When a film of Pt3Bi on alumina is calculated with r2SCAN (remark: a learned potential made the glass; this method failed a lab check: effective work function on HfO₂), the WF_eff is 4.49 eV.